Calculated properties

[rev-vdW-DF2] H2 adsorbed on Ir(211) precovered with 2.2 (MeCp) per nm², 1.82 nm² cell (remark: it may split as it lands): net QTAIM charge on the adsorbate = -0.02 e, ΔΦ_ads = 0.00 eV, ω_max of the adsorbate (harmonic) = 4198 cm^-1
[rev-vdW-DF2] CH₃CH₂O(ads) on PhEt/Mo(110) (PhEt coverage 1.7 nm⁻²), 1.75 nm² cell, PhEt: ethylbenzene (remark: the search may have missed a lower arrangement of the layer): net QTAIM charge on the adsorbate = -0.66 e, ΔΦ_ads = -0.13 eV, ω_max of the adsorbate (harmonic) = 3004 cm^-1
[rev-vdW-DF2] N₂H₄ on the (101̄5) surface of ruthenium precovered with 8.9 oxygen atoms per nm², simulation cell of 1.35 nm² in the surface plane (remark: the layer rearranges into a higher form than its reference, and a lower one may exist; the search may have missed a lower arrangement of the layer): net QTAIM charge on the adsorbate = 0.36 e, ΔΦ_ads = -1.24 eV, ω_max of the adsorbate (harmonic) = 3390 cm^-1
[rev-vdW-DF2] adsorbed SiI₂ on the Si-terminated (101̄2) surface of TaSi₂ at a preadsorbed Si coverage of 15.7 atoms nm⁻², simulation cell of 1.53 nm² in the surface plane (remark: the surface itself rearranges; the layer rearranges into a lower form than its reference; the layer is metastable): net QTAIM charge on the adsorbate = -0.18 e, ΔΦ_ads = 0.17 eV, ω_max of the adsorbate (harmonic) = 353 cm^-1